Compound; Symmetry; Case; Theory; Remark; Dislocation binding energy for a Fermi level 0.07 eV above the valence band maximum, positive if attractive [eV]; Dislocation binding energy for a Fermi level 0.59 eV above the valence band maximum, positive if attractive [eV]
elemental silicon; Fd-3m; Si-site Pt impurity at the 90-degree Shockley partial dislocation, Burgers vector 1/6⟨112⟩, line along ⟨110⟩, glide plane (111), core structure: glide set, with the double-period reconstruction, one defect per 15.4 Å of line; r2SCAN; this method missed its lab check; 0.91; 1.09